Calculated properties

HgGeBr2 (R3m) by r2SCAN + SOC => spin-splitting energy ΔE (VB) 27 meV, CB spin splitting 0.00 meV
YbCrPoO6 (P-31c) by r²SCAN => ytterbium 5d occupation number per atom 1.0, Yb 5d-band center vs. VBM (occupied states) -3.98 eV, ytterbium 4f occupation number per atom 13.1, Yb 4f-band center vs. VBM (occupied states) -1.86 eV, chromium 3d occupation number per atom 4.0, Cr 3d-band center vs. VBM (occupied states) -2.53 eV